Computed values

alpha-quartz SiO2 in P3_221, substitutional C impurity at the O site adjacent to the F interstitial, charge -1, atom: C with 1 F at 1.46 Å and 2 Si at 1.74 Å, part of the defect by HSE06 ΔSCF on r2SCAN geometries (remark: such values missed their lab check) => C 1s binding energy minus that of carbon substituting for silicon in charge state 0 -10.23 eV
clean Ru(0001), C atom (bonded to 3 F and C; C-F 1.33 to 1.37 Å, C-C 1.50 Å) of intact adsorbed hexafluoroacetylacetone (enol), at a coverage of 0.99/nm² by PBEsol ΔSCF on r2SCAN+rVV10 geometries (remark: not checked against measurements) => core-level C 1s binding-energy shift (relative to C bonded to 3 F and C in gaseous Hhfac, 1.34, 1.34, 1.34 and 1.52 Å from its heavy neighbours, after adding the adsorbate-free surface's work function) -2.34 eV